First-principles data

Task: estimate the DFT-PBEsol result for TiAuAl (F-43m, cubic) (remark: doubtful).
Answer: orientationally averaged effective hole mass (harmonic average) 1.839 mₑ